DFT results

Q: What does DFT (r2SCAN) give for rhombohedral B4AlNAs4 in R3m?
A: The formation energy is -0.33 eV per atom.